Calculated properties

We ran r²SCAN+rVV10 on the Fm-3m Pt(100)/P4/nmm TaMoN(001) interface and found that its work of separation (WoS) is 2.96 J/m², its shortest interatomic distance across the interface is 2.64 Å and its Φ(Pt) − Φ(TaMoN) is 3.08 eV.
When the P21/m Ta2Se3(10-1)/Fm-3m Cu(100) interface, fit 3 is calculated with r²SCAN+rVV10, the work of separation (WoS) is 1.21 J/m², the shortest interatomic distance across the interface is 2.40 Å and the Φ(Ta2Se3) − Φ(Cu) is -0.0102 eV.
When the P2/c ScNbO4(010)/Ibam Ba2ZnSb2(010) interface is calculated with r²SCAN+rVV10, the work of separation (WoS) is 1.01 J/m², the shortest interatomic distance across the interface is 2.74 Å and the interface dipole potential step ΔV is 1.26 eV.
We ran r²SCAN+rVV10 on the Fm-3m Au(110)/R-3m RbHoS2(10-14) interface (remark: this method failed a lab check: work of separation) and found that its work of separation (WoS) is 1.14 J/m².
When Cu(001) on rock salt-type HfN(110) is calculated with r²SCAN+rVV10, the interfacial cleavage energy is 3.01 J/m², the work of adhesion Wad (at most 2γ_metal) is 3.01 J/m², the wetting angle is 60.8 ° and the equilibrium interface separation deq is 2.17 Å.
When the Fd-3m ZrMo2(110)/F-43m CdSe(110) interface is calculated with r²SCAN+rVV10 (remark: this method failed a lab check: work of separation), the work of separation (WoS) is 2.35 J/m².
We ran r²SCAN+rVV10 on Pm-3m CoAl(100) on I-42d AgAlTe2(103), fit 2 (remark: this method failed a lab check: work of separation) and found that its work of separation (WoS) is 3.27 J/m².
When the Fm-3m ThO2(110)/Fm-3m MgSe(100) interface is calculated with r²SCAN+rVV10, the work of separation (WoS) is 1.13 J/m², the shortest interatomic distance across the interface is 2.06 Å and the interface dipole potential step ΔV is -1.97 eV.
We ran r²SCAN+rVV10 on In(101) on Al2O3(01−12) (corundum structure) (remark: this method failed a lab check: a work of adhesion's change between two substrates) and found that its interfacial cleavage energy is 0.570 J/m², its work of adhesion Wad (at most 2γ_metal) is 0.574 J/m² and its wetting angle is 83.6 °. As measured, In on Al2O3 has a work of adhesion of 0.245 J/m² (liquid metal, sessile drop).
We ran r²SCAN+rVV10 on the P63/mcm Ti5Si3(10-10)/Im-3m Ra(110) interface and found that its work of separation (WoS) is 1.73 J/m², its shortest interatomic distance across the interface is 3.38 Å and its Φ(Ti5Si3) − Φ(Ra) is 1.28 eV.
When I4/mmm Pt2Si(100) on Fm-3m La(100) is calculated with r²SCAN+rVV10, the work of separation (WoS) is 3.45 J/m², the shortest interatomic distance across the interface is 2.97 Å and the Φ(Pt2Si) − Φ(La) is 2.54 eV.
When the I-4 Cu2ZnSnS4(100)/Cmcm Ta3N5(110) interface is calculated with r²SCAN+rVV10, the work of separation (WoS) is 0.774 J/m², the shortest interatomic distance across the interface is 1.72 Å and the interface dipole potential step ΔV is 0.667 eV.
We ran r²SCAN+rVV10 on the R-3m RbNdS2(10-11)/Pnma Sb2Se3(101) interface and found that its work of separation (WoS) is 0.470 J/m², its shortest interatomic distance across the interface is 2.45 Å and its interface dipole potential step ΔV is -1.67 eV.
We ran r²SCAN+rVV10 on the I41/amd YSi2(001)/Cmcm HfTe5(010) interface and found that its work of separation (WoS) is 0.286 J/m², its shortest interatomic distance across the interface is 3.06 Å and its Φ(YSi2) − Φ(HfTe5) is 0.0399 eV.
When the P63/mmc Ru(10-11)/P4/ncc Sr3SiO5(110) interface is calculated with r²SCAN+rVV10 (remark: this method failed a lab check: work of separation), the work of separation (WoS) is 1.17 J/m².
We ran r²SCAN+rVV10 on the Fm-3m Ni(111)/Im-3m Mo(111) interface and found that its work of separation (WoS) is 4.71 J/m², its shortest interatomic distance across the interface is 2.53 Å and its Φ(Ni) − Φ(Mo) is 0.744 eV.
We ran r²SCAN+rVV10 on the I4/mmm In(101)/Im-3m Ir3Ge7(110) interface and found that its work of separation (WoS) is 1.83 J/m², its shortest interatomic distance across the interface is 2.68 Å and its Φ(In) − Φ(Ir3Ge7) is -0.785 eV.
We ran r²SCAN+rVV10 on Fm-3m KCl(100) on R-3c AlF3(01-12) and found that its work of separation (WoS) is 0.326 J/m², its shortest interatomic distance across the interface is 2.26 Å and its interface dipole potential step ΔV is -1.90 eV.
We ran r²SCAN+rVV10 on the R-3 NaBiO3(0001)/P-3m1 CaMg2N2(0001) interface and found that its work of separation (WoS) is 1.18 J/m², its shortest interatomic distance across the interface is 2.01 Å and its interface dipole potential step ΔV is -0.355 eV.
When the P63/mmc Hf(0001)/P-6m2 MoP(0001) interface is calculated with r²SCAN+rVV10, the work of separation (WoS) is 5.94 J/m², the shortest interatomic distance across the interface is 2.64 Å and the Φ(Hf) − Φ(MoP) is -1.21 eV.
When Im-3m Ta(110) on P4/mmm FePd(101), fit 2 is calculated with r²SCAN+rVV10, the work of separation (WoS) is 4.54 J/m², the shortest interatomic distance across the interface is 2.56 Å and the Φ(Ta) − Φ(FePd) is 0.264 eV.
When the I-42d CuAlS2(110)/Pca21 HfO2(110) interface, fit 2 is calculated with r²SCAN+rVV10, the work of separation (WoS) is 1.88 J/m², the shortest interatomic distance across the interface is 1.76 Å and the interface dipole potential step ΔV is 2.10 eV.
We ran r²SCAN+rVV10 on the I41/amd ThSiO4(110)/R-3m AgInO2(01-12) interface and found that its work of separation (WoS) is 1.12 J/m², its shortest interatomic distance across the interface is 2.16 Å and its interface dipole potential step ΔV is 0.0686 eV.
We ran r²SCAN+rVV10 on the Pm-3m TiIr3(110)/Pnma GeSe(001) interface (remark: this method failed a lab check: work of separation) and found that its work of separation (WoS) is 3.09 J/m².